{"compound": "initially bare W(110), then modified (added F: 28.3 per nm²)", "system": "recoil ejection of F from the surface, kick along the outward normal to the F atom, which has 1 F-W bond to the surface and is outermost, 0.85 nm² cell at 0 K", "method": "r2SCAN molecular dynamics", "remark": "this method missed its lab check on differences between elements' cohesive energies", "threshold energy for recoil ejection [eV]": 6.60, "recoil threshold energy normalised by the frozen-atom removal energy": 1.03}